Simulation summary

Formula; System; Theory; Remark; Result
a-Ga-Zn-O (cation ratio Ga:Zn = 5:1); "O atom (bonded to 3 Ga; 3.91 Å from the defect) at interstitial H (charge -1; as H on metal; nearest metals Ga at 1.7 Å, Zn at 1.7 Å, Ga at 3.0 Å, Ga at 3.1 Å and Ga at 3.2 Å)"; HSE06 on r2SCAN geometries; "such values missed their lab check; a learned potential made the glass; usually not the lowest form at this charge; includes a lasting rearrangement of the glass"; quadrupole coupling C_Q of ¹⁷O 4.83 MHz
a-Ga-Zn-O (cation ratio Ga:Zn = 1:1); "O atom (bonded to 1 Ga and 3 Zn; 3.15 Å from the defect) at an O vacancy (charge 0; the missing O was bonded to 3 Ga; nearest metals Ga at 1.5 Å, Ga at 1.9 Å, Ga at 2.1 Å, Zn at 3.2 Å and Zn at 3.6 Å)"; HSE06 on r2SCAN geometries; "such values missed their lab check; a learned potential made the glass; includes a lasting rearrangement of the glass; the sign means little, as η is near 1"; quadrupole coupling C_Q of ¹⁷O -2.04 MHz
a-In-Zn-O (cation ratio In:Zn = 2:1); "O atom (neighbours Zn at 2.17 Å (which has 5 O), In at 2.27 Å (5 O), In at 2.28 Å (5 O), In at 2.30 Å (5 O), In at 2.31 Å (6 O); 2.33 Å from the defect) at an O vacancy (charge 0; the missing O was bonded to 3 In; nearest metals In at 1.7 Å, In at 2.3 Å, In at 2.5 Å, In at 3.0 Å and In at 3.2 Å)"; HSE06 on r2SCAN geometries; "such values missed their lab check; a learned potential made the glass; the structure isn't a minimum in HSE06"; "quadrupole coupling C_Q of ¹⁷O 1.91 MHz; field-gradient asymmetry η 0.87"
a-In-Ga-O (cation ratio In:Ga = 1:1); O atom (bonded to 1 In and 2 Ga at 1.90 to 2.13 Å), pristine, quenched model 8; HSE06 on r2SCAN geometries; "such values missed their lab check; a learned potential made the glass"; quadrupole coupling C_Q of ¹⁷O 4.49 MHz
amorphous In2O3 (a-In2O3); "O atom (bonded to 3 In; 2.65 Å from the defect) at an O vacancy with one H 2.5 Å away (charge -1; as H on metal; the missing O was bonded to 3 In; the metals nearest to the vacant site are In at 1.7 Å, In at 2.0 Å, In at 2.5 Å, In at 3.3 Å and In at 4.0 Å)"; HSE06 on r2SCAN geometries; "such values missed their lab check; a learned potential made the glass; it may ionize in a larger cell; metals trap two of the electrons, and in HSE06 such forms are almost never as stable as charge +1"; quadrupole coupling C_Q of ¹⁷O 5.58 MHz
a-In-Ga-O (cation ratio In:Ga = 2:1); "O atom (bonded to 4 In; 2.92 Å from the defect) at interstitial H (charge +1; as a hydroxyl; nearest metals In at 2.6 Å, In at 2.8 Å, In at 2.8 Å, Ga at 3.3 Å and In at 3.6 Å)"; HSE06 on r2SCAN geometries; "such values missed their lab check; a learned potential made the glass"; quadrupole coupling C_Q of ¹⁷O 1.55 MHz
a-In-Zn-O (cation ratio In:Zn = 1:5); "O atom (bonded to 1 In and 3 Zn; 3.07 Å from the defect) at an O vacancy holding two H (charge +2; as one H on metal and a hydroxyl; the missing O was bonded to 2 In and 2 Zn; nearest metals Zn at 1.9 Å, Zn at 1.9 Å, In at 2.6 Å, In at 2.9 Å and Zn at 3.3 Å)"; LAK on r2SCAN geometries; "such values missed their lab check; a learned potential made the glass"; quadrupole coupling C_Q of ¹⁷O 2.11 MHz
a-In-Zn-O (cation ratio In:Zn = 1:3); O atom (bonded to 3 In and 1 Zn at 1.95 to 2.32 Å), pristine, quenched model 7; HSE06 on r2SCAN geometries; "such values missed their lab check; a learned potential made the glass"; quadrupole coupling C_Q of ¹⁷O 2.24 MHz
In-Ga-Zn oxide (amorphous, 2:1:3 metal atomic ratio); "O atom (bonded to 1 In and 3 Zn; 3.34 Å from the defect) at interstitial H (charge -1; as H on metal; nearest metals Zn at 1.7 Å, Zn at 1.7 Å, Zn at 2.5 Å, Zn at 2.7 Å and In at 3.0 Å)"; HSE06 on r2SCAN geometries; "such values missed their lab check; a learned potential made the glass; usually not the lowest form at this charge; includes a lasting rearrangement of the glass"; quadrupole coupling C_Q of ¹⁷O -3.10 MHz
In-Ga-Zn oxide (amorphous, 1:4:1 metal atomic ratio); "O atom (bonded to 3 Ga; 2.88 Å from the defect) at an O vacancy (charge +2; the missing O was bonded to 3 Ga; nearest metals Ga at 2.4 Å, Ga at 2.7 Å, Ga at 2.9 Å, Ga at 3.3 Å and Ga at 3.5 Å)"; r2SCAN; "such values missed their lab check; a learned potential made the glass"; "quadrupole coupling C_Q of ¹⁷O 4.68 MHz; field-gradient asymmetry η 0.36"
In-Ga-Zn oxide (amorphous, 5:1:6 metal atomic ratio); "O atom (bonded to 2 In, 1 Ga and 1 Zn; 3.04 Å from the defect) at an O vacancy holding two H (charge 0; as one H on metal and a hydroxyl; the missing O was bonded to 2 In and 1 Ga; nearest metals Ga at 1.9 Å, In at 2.3 Å, In at 2.5 Å, Zn at 3.2 Å and Zn at 3.8 Å)"; HSE06 on r2SCAN geometries; "such values missed their lab check; a learned potential made the glass; it may ionize in a larger cell"; quadrupole coupling C_Q of ¹⁷O 2.76 MHz
a-Ga-Zn-O (cation ratio Ga:Zn = 2:1); O atom (bonded to 1 Ga and 2 Zn at 1.86 to 2.00 Å), pristine, quenched model 3; HSE06 on r2SCAN geometries; "such values missed their lab check; a learned potential made the glass"; quadrupole coupling C_Q of ¹⁷O 4.47 MHz
amorphous Ga2O3 (a-Ga2O3); "O atom (bonded to 3 Ga; 3.29 Å from the defect) at interstitial H (charge -1; as a hydroxyl; nearest metals Ga at 2.5 Å, Ga at 2.5 Å, Ga at 2.8 Å, Ga at 2.9 Å and Ga at 3.1 Å)"; LAK on r2SCAN geometries; "such values missed their lab check; a learned potential made the glass; metals trap two of the electrons"; quadrupole coupling C_Q of ¹⁷O 5.52 MHz
amorphous In-Ga oxide (In:Ga = 1:2); O atom (bonded to 3 Ga at 1.86 to 1.96 Å), defect-free, quenched sample 8; HSE06 on r2SCAN geometries; "such values missed their lab check; a learned potential made the glass"; quadrupole coupling C_Q of ¹⁷O 4.17 MHz
amorphous In-Ga-Zn oxide (In:Ga:Zn = 3:2:1); O atom (bonded to 2 In and 2 Ga at 1.85 to 2.22 Å), defect-free, quenched sample 4; HSE06 on r2SCAN geometries; "such values missed their lab check; a learned potential made the glass"; quadrupole coupling C_Q of ¹⁷O 2.72 MHz
amorphous In-Zn oxide (In:Zn = 1:2); O atom (bonded to 2 In and 2 Zn at 1.90 to 2.61 Å), defect-free, quenched sample 3; HSE06 on r2SCAN geometries; "such values missed their lab check; a learned potential made the glass"; quadrupole coupling C_Q of ¹⁷O 3.01 MHz
a-In-Ga-O (cation ratio In:Ga = 3:1); "O atom (bonded to 2 In and 1 Ga; 3.14 Å from the defect) at an O vacancy (charge +2; the missing O was bonded to 3 In; nearest metals In at 2.4 Å, In at 2.6 Å, In at 2.8 Å, In at 2.8 Å and Ga at 2.9 Å)"; r2SCAN; "such values missed their lab check; a learned potential made the glass"; "quadrupole coupling C_Q of ¹⁷O 6.29 MHz; field-gradient asymmetry η 0.24"
amorphous In-Ga-Zn oxide (In:Ga:Zn = 10:1:1); "O atom (bonded to 3 In and 1 Zn; 3.33 Å from the defect) at an O vacancy holding two H (charge +2; as one H on metal and a hydroxyl; the missing O was bonded to 3 In and 1 Ga; nearest metals Ga at 1.8 Å, In at 2.2 Å, In at 2.5 Å, In at 2.8 Å and In at 3.6 Å)"; LAK on r2SCAN geometries; "such values missed their lab check; a learned potential made the glass; includes a lasting rearrangement of the glass"; quadrupole coupling C_Q of ¹⁷O 1.72 MHz
amorphous In-Zn oxide (In:Zn = 5:1); "O atom (neighbours Zn at 1.90 Å (which has 4 O), In at 2.05 Å (5 O), In at 2.21 Å (4 O), In at 2.38 Å (6 O); 2.36 Å from the defect) at an O vacancy (charge 0; the missing O was bonded to 3 In; nearest metals In at 1.8 Å, In at 1.9 Å, In at 2.4 Å, Zn at 3.0 Å and In at 3.8 Å)"; LAK on r2SCAN geometries; "such values missed their lab check; a learned potential made the glass"; "quadrupole coupling C_Q of ¹⁷O 1.36 MHz; field-gradient asymmetry η 0.65"
amorphous In-Zn oxide (In:Zn = 1:1); "O atom (bonded to 3 In; 3.24 Å from the defect) at an O vacancy (charge 0; the missing O was bonded to 4 In; nearest metals In at 1.4 Å, In at 2.0 Å, In at 2.4 Å, In at 2.5 Å and Zn at 3.3 Å)"; HSE06 on r2SCAN geometries; "such values missed their lab check; a learned potential made the glass"; quadrupole coupling C_Q of ¹⁷O 4.29 MHz
In-Ga-Zn oxide (amorphous, 2:3:1 metal atomic ratio); "O atom (bonded to 1 In and 2 Ga; 3.61 Å from the defect) at interstitial H (charge -1; as a hydroxyl; nearest metals Ga at 2.4 Å, Zn at 2.6 Å, In at 2.8 Å, Ga at 3.0 Å and Ga at 3.1 Å)"; LAK on r2SCAN geometries; "such values missed their lab check; a learned potential made the glass; metals trap two of the electrons, and in HSE06 such forms are almost never as stable as charge +1; includes a lasting rearrangement of the glass"; quadrupole coupling C_Q of ¹⁷O 4.11 MHz
amorphous Ga-Zn oxide (Ga:Zn = 1:5); "O atom (bonded to 1 Ga and 2 Zn; to 1 Ga and 3 Zn without the defect; 2.52 Å from the defect) at an O vacancy holding two H (charge 0; as two H on metals; the missing O was bonded to 1 Ga and 3 Zn; nearest metals Zn at 1.6 Å, Ga at 2.0 Å, Zn at 2.2 Å, Zn at 2.3 Å and Ga at 3.3 Å)"; HSE06 on r2SCAN geometries; "such values missed their lab check; a learned potential made the glass"; quadrupole coupling C_Q of ¹⁷O 5.16 MHz
a-Ga-Zn-O (cation ratio Ga:Zn = 1:2); "O atom (bonded to 1 Ga and 2 Zn; to 2 Ga and 2 Zn without the defect; 1.92 Å from the defect) at an O vacancy (charge +2; the missing O was bonded to 1 Ga and 3 Zn; nearest metals Zn at 2.3 Å, Zn at 2.4 Å, Zn at 2.7 Å, Ga at 3.0 Å and Ga at 3.5 Å)"; r2SCAN; "such values missed their lab check; a learned potential made the glass"; "quadrupole coupling C_Q of ¹⁷O 4.89 MHz; field-gradient asymmetry η 0.69"
In-Ga-Zn oxide (amorphous, 4:2:3 metal atomic ratio); "O atom (bonded to 3 In and 1 Zn; 2.89 Å from the defect) at an O vacancy holding one H (charge -1; as H on metal; the missing O was bonded to 1 In, 1 Ga and 2 Zn; nearest metals Zn at 1.6 Å, Ga at 1.7 Å, Zn at 2.0 Å, In at 2.6 Å and Zn at 3.2 Å)"; LAK on r2SCAN geometries; "such values missed their lab check; a learned potential made the glass; it may ionize in a larger cell; metals trap two of the electrons, and in HSE06 such forms are almost never as stable as charge +1; the sign means little, as η is near 1"; quadrupole coupling C_Q of ¹⁷O 1.92 MHz
In-Ga-Zn oxide (amorphous, 4:1:1 metal atomic ratio); "O atom (bonded to 4 In; 3.58 Å from the defect) at an O vacancy holding one H (charge -1; as H on metal; the missing O was bonded to 4 In; nearest metals In at 1.8 Å, In at 2.1 Å, In at 2.5 Å, In at 2.5 Å and Ga at 3.4 Å)"; r2SCAN; "such values missed their lab check; a learned potential made the glass; it may ionize in a larger cell; metals trap two of the electrons, and in HSE06 such forms are almost never as stable as charge +1"; "quadrupole coupling C_Q of ¹⁷O 2.01 MHz; field-gradient asymmetry η 0.43"
In-Ga-Zn oxide (amorphous, 3:1:1 metal atomic ratio); "O atom (bonded to 2 In, 1 Ga and 1 Zn; 2.88 Å from the defect) at interstitial H (charge -1; as a hydroxyl; nearest metals Zn at 2.5 Å, Ga at 2.7 Å, In at 2.7 Å, Zn at 2.7 Å and In at 2.9 Å)"; r2SCAN; "such values missed their lab check; a learned potential made the glass; it may ionize in a larger cell; metals trap two of the electrons, and in HSE06 such forms are almost never as stable as charge +1"; "quadrupole coupling C_Q of ¹⁷O -2.52 MHz; field-gradient asymmetry η 0.30"
In-Ga-Zn oxide (amorphous, 1:3:2 metal atomic ratio); "O atom (bonded to 2 Ga and 1 Zn; 1.67 Å from the defect) at interstitial H (charge +1; as a hydroxyl; nearest metals Ga at 2.4 Å, Ga at 2.5 Å, Ga at 2.5 Å, Zn at 2.6 Å and In at 3.1 Å)"; LAK on r2SCAN geometries; "such values missed their lab check; a learned potential made the glass"; quadrupole coupling C_Q of ¹⁷O 3.20 MHz
a-In-Ga-O (cation ratio In:Ga = 1:5); "O atom (bonded to 3 Ga; to 1 In and 2 Ga without the defect; 2.49 Å from the defect) at an O vacancy with two H 3.9 and 4.1 Å away (charge 0; as two H on metals; the missing O was bonded to 3 Ga; the metals nearest to the vacant site are Ga at 2.1 Å, Ga at 2.1 Å, Ga at 2.8 Å, Ga at 2.9 Å and Ga at 2.9 Å)"; r2SCAN; "such values missed their lab check; a learned potential made the glass; includes a lasting rearrangement of the glass"; "quadrupole coupling C_Q of ¹⁷O 6.32 MHz; field-gradient asymmetry η 0.35"
amorphous In-Ga-Zn oxide (In:Ga:Zn = 3:1:2); "O atom (bonded to 3 In and 1 Zn; 3.96 Å from the defect) at interstitial H (charge -1; as H on metal; nearest metals Zn at 1.7 Å, In at 1.9 Å, In at 2.2 Å, In at 2.8 Å and In at 3.2 Å)"; r2SCAN; "such values missed their lab check; a learned potential made the glass; usually not the lowest form at this charge"; "quadrupole coupling C_Q of ¹⁷O 2.59 MHz; field-gradient asymmetry η 0.17"
amorphous InGaZnO4 (a-InGaZnO4); "O atom (neighbours Zn at 1.88 Å (which has 4 O), Ga at 1.89 Å (5 O), Ga at 1.96 Å (5 O); 2.8 Å from the defect) at interstitial H (charge -1; as H on metal; nearest metals Zn at 1.6 Å, In at 1.9 Å, Zn at 2.5 Å, Ga at 3.5 Å and Ga at 3.5 Å)"; HSE06 on r2SCAN geometries; "such values missed their lab check; a learned potential made the glass; usually not the lowest form at this charge"; "quadrupole coupling C_Q of ¹⁷O 4.86 MHz; field-gradient asymmetry η 0.25"
In-Ga-Zn oxide (amorphous, 1:3:6 metal atomic ratio); "O atom (bonded to 4 Zn; 3.41 Å from the defect) at an O vacancy (charge 0; the missing O was bonded to 1 Ga and 2 Zn; nearest metals Zn at 1.3 Å, Ga at 1.6 Å, Ga at 2.8 Å, Zn at 2.9 Å and Zn at 3.4 Å)"; HSE06 on r2SCAN geometries; "such values missed their lab check; a learned potential made the glass"; quadrupole coupling C_Q of ¹⁷O 3.14 MHz